Simulation summary

As measured, unstrained CuAlTe2 (chalcopyrite, I-42d) has a density of 5.5 g/cm³. With PBEsol, we obtain for CuAlTe2 in P3m1, #156 ((0001)-plane biaxial strain: -1%) an a of 4.194 Å, a lattice constant c of 7.005 Å, a mass per unit volume of 5.381 g/cm3, a mean NN distance of 2.540 Å, a shortest bond length from Te to its first coordination sphere of 2.503 Å and a maximum distance from Te to its first-shell neighbors of 2.709 Å.
With LDA, we obtain for Pb3SiGe4 in P-43m, #215 a volume of 28.4 A^3/atom.
Calculations on ilmenite-type MnSnO3 in R-3, #148 ((0001)-plane biaxial strain: +3%) with PBE+U yield a highest spin magnetic moment among all atomic sites of 4.487 μ_B.
Calculations on In2SeS in R3m (+3.38% shear strain between [1-100] and [0001]) with HSE06@PBE yield a calculated bandgap energy of 0.92 eV.
Calculations on rutile VO2 ((001)-plane biaxial strain: +1.6%) with PBEsol (remark: doubtful) yield a spin polarisation in the vicinity of the Fermi level of 74.38 % and a ΔE vs. the undeformed cell of 6.407 meV per atom.
With PET-MAD-S 1.6 (machine-learned potential), we obtain for AlB4As5 in R3m, #160 an incompressibility of 109 GPa.
Calculations on YScInN3 in P3m1, #156 with HSE03 yield a calculated bandgap energy of 2.02 eV.
With GFN1-xTB (tight binding), we obtain for GaAl2As3 in P3m1 a min. optical phonon freq. at Γ (imag. as negative) of 43.22 1/cm.
With optB88-vdW, we obtain for TiNbMo2 in Fm-3m, #225 a formation enthalpy of -0.10 eV/atom.
With PBEsol, we obtain for Cu2InGaO4 in P2/m, #10 a volume of 12.3 A^3/atom.
Calculations on MgGd2Ge2 in P4/mbm, #127 ((100)-plane biaxial strain: +1%) with PBEsol yield an electronic DOS in a window of about ±0.2 eV centered on the Fermi energy of 0.346 states/eV per atom, a spin polarisation in the vicinity of the Fermi level of -5.63 %, a highest spin magnetic moment among all atomic sites of 6.822 μ_B, a ΔE vs. the undeformed cell of 1.844 meV per atom and a ⟨σ∥⟩ (tension positive) of 1.401 GPa.
With LAK, we obtain for PbGe5 in C2/m (-1.5% uniaxial strain along [100]) an electronic DOS in a window of about ±0.4 eV centered on the Fermi energy of 0.153 states/eV per atom.